First-principles data

r2SCAN+rVV10 predicts that monoclinic C6H14N2 [P2_1/c] has an avg. Bader charge (C) of 0.34 e, an avg. Bader charge (H) of 0.01 e and an avg. Bader charge (N) of -1.09 e.